Simulation summary

crystal	symmetry	case	method	remark	⁷⁵As NQCC [MHz]	Voronoi spin population of the atom [electrons]
zinc-blende GaAs	F-43m	Os on Ga's site, charge 0, spin 1/2, about C3v symmetry, nucleus: As with 4 Ga at 2.45 to 2.46 Å, 6.24 Å from the atom with the most spin, mean of 3 alike	PBEsol on HSE06 geometries	sensitive to the k-mesh	8.15	0.020